Calculated properties

compound, symmetry, theory, result
tetragonal Ba₃MnO₅, "I4/mcm, no. 140", r2SCAN+U, electron density-of-states effective mass 33 m₀; effective density of states for electrons at T = 300 K 4.7e+21 per cm³; energy offset of the next same-spin conduction band 0.00 eV; hole eff. mass 2.8 m₀; valence band DOS mass 3.3 m₀; effective valence band density of states (300 K) 1.5e+20 per cm³
Cu2CrSe4, I-42m, r2SCAN+rVV10, nearest-neighbour Cr–Se distance 2.26 angstrom; nearest-neighbour Cu–Se distance 2.36 angstrom
Föppl-structure dilithium peroxide, -, r2SCAN meta-GGA, effective mass of electrons in the (001) plane 2.6 m₀; electron effective mass along the c axis 0.41 m₀
orthorhombic BaAuAl₃, "Cmcm, no. 63", r2SCAN meta-GGA, modulus of rigidity 36.2 GPa; elastic modulus 91.6 GPa; Poisson coefficient 0.27; density ρ 6.03 g/cm³; bulk modulus of elasticity 65.1 GPa; universal elastic anisotropy (AU) 0.94
cubic TaMoMn₄, "F-43m, no. 216", r2SCAN meta-GGA, unscreened plasma energy of the conduction electrons 1.70 eV; position of the lowest plasmon resonance 20.08 eV; solar absorptance of an opaque sample 41 %; fraction of daylight transmitted by a 10-nm-thick film 16 %; mean imaginary dielectric constant ε₂ due to interband transitions at wavelengths of 800 to 2500 nm 46
trigonal SrRhSbO₆, "P312, no. 149", r2SCAN meta-GGA, Néel temperature TN 80 K; mean-field critical temperature 119 K; asymptotic Curie temperature 103 K; spin wave (SW) bandwidth WSW 45 meV; spin-wave velocity vsw (maximum) 4.5 km s⁻¹; velocity of the slowest spin waves 1.6 km s⁻¹
Cu2MgSnSe4, I-4, r2SCAN meta-GGA, splitting of the top two valence bands 0.00 eV
monoclinic LaCuGa, "C2/m, no. 12", r2SCAN meta-GGA, Ga 4s PDOS per atom integrated over occupied states 1.2; Ga 4s-band center vs. EF (occupied states) -6.22 eV; Ga 4p PDOS per atom integrated over occupied states 2.3; Ga 4p-band center vs. EF (occupied states) -1.99 eV
Ba4Sn2F, I4/mmm, r2SCAN meta-GGA, nearest-neighbour Ba–F distance 2.67 angstrom; nearest-neighbour Ba–Sn distance 3.53 angstrom
KNiTc2O8, C2/m, r2SCAN+U, K 3p PDOS per atom integrated over occupied states 6.0; K 3p-band center vs. EF (occupied states) -13.98 eV; Ni 3d PDOS per atom integrated over occupied states 8.2; Ni 3d-band center vs. EF (occupied states) -4.53 eV; Tc 4d PDOS per atom integrated over occupied states 4.3; Tc 4d-band center vs. EF (occupied states) -7.31 eV
KBi3O4I2, Amm2, r2SCAN meta-GGA, mean Bader basin volume V_Bader of K 18.6 Å^3; mean Bader basin volume V_Bader of Bi 21.4 Å^3; mean Bader basin volume V_Bader of O 14.6 Å^3; mean Bader basin volume V_Bader of I 43.8 Å^3
monoclinic Ca₃ScHf₂As₆, "C2/m, no. 12", r2SCAN meta-GGA, real part ε1 of the complex permittivity for 633 nm light 6.2; imaginary part of the dielectric function at 633 nm 13
tetragonal Ba₂Mg₄SnGe₃, "P-4m2, no. 115", r2SCAN meta-GGA, partial DOS of Ba 5d states at EF per eV and Ba atom 0.11; partial DOS of Sn 5s states at EF per eV and Sn atom 0.038; partial DOS of Sn 5p states at EF per eV and Sn atom 0.37; partial DOS of Ge 4s states at EF per eV and Ge atom 0.021; partial DOS of Ge 4p states at EF per eV and Ge atom 0.39
tetragonal Hf₉Ni₁₁, "I4/m, no. 87", r2SCAN meta-GGA, E_f -0.42 eV atom⁻¹
HfNi4Ir, F-43m, r2SCAN meta-GGA, unscreened plasma energy of the conduction electrons 2.98 eV; position of the lowest plasmon resonance 17.40 eV; plasmonic figure of merit −ε′/ε″ at 633 nm 0.17; solar absorptance of an opaque sample 36 %; fraction of daylight transmitted by a 10-nm-thick film 18 %; mean imaginary dielectric constant ε₂ due to interband transitions at wavelengths of 800 to 2500 nm 68
Ba2SrWO6, I4/m, r2SCAN meta-GGA, density ρ 6.74 g/cm³
hexagonal Sc₄ZnGeC₂, "P-6m2, no. 187", r2SCAN meta-GGA, partial DOS of Sc 3d states at EF per eV and Sc atom 0.30; partial DOS of Zn 3d states at EF per eV and Zn atom 0.004; partial DOS of Ge 4s states at EF per eV and Ge atom 0.018; partial DOS of Ge 4p states at EF per eV and Ge atom 0.33; partial DOS of C 2p states at EF per eV and C atom 0.025
monoclinic Gd₂SeCl₄, "C2/c, no. 15", HSE06 hybrid DFT, computed minimum direct band gap 4.03 eV
C10H9N3OS, P-1, r2SCAN+rVV10, nearest-neighbour C–S distance 1.67 angstrom
orthorhombic CaMn₂B₆, "Immm, no. 71", r2SCAN meta-GGA, electric field gradient Vzz at Ca -1.61 ×10²¹ V/m²; electric field gradient asymmetry η at the calcium nucleus 0.95; Ca quadrupolar coupling constant CQ (absolute value) 1.59 MHz; position of the highest-frequency peak in the calcium NQR spectrum 0.308 MHz; electric field gradient Vzz at Mn -2.05 ×10²¹ V/m²; electric field gradient asymmetry η at the manganese nucleus 0.80
monoclinic Rb₂UPu₂Se₆, "C2/m, no. 12", r2SCAN+rVV10, E_f -1.74 eV atom⁻¹
tetragonal Ti₄VMn₅, "P4/mmm, no. 123", r2SCAN meta-GGA, Ti 3d PDOS per atom integrated over occupied states 3.0; Ti 3d-band center vs. EF (occupied states) -1.75 eV; V 3d PDOS per atom integrated over occupied states 3.9; V 3d-band center vs. EF (occupied states) -1.94 eV; Mn 3d PDOS per atom integrated over occupied states 5.9; Mn 3d-band center vs. EF (occupied states) -2.01 eV
orthorhombic Ba₂HgS₃, "Pnma, no. 62", r2SCAN+rVV10, b-axis electron effective mass 0.23 m₀; effective electron mass in the a direction 0.39 m₀; electron effective mass along the c axis 0.54 m₀
Ag2CdSiTe2Se2, C2, r2SCAN+rVV10 shifted to the HSE06 gap, computed absorption onset energy minus bandgap 0.06 eV; lowest photon energy with direct absorption coefficient α_dir ≥ 10 μm⁻¹ 2.38 eV; direct absorption coefficient at 589 nm 5.4 per μm; ideal solar cell efficiency for a 0.5 μm thick absorber with direct absorption only 30.5 %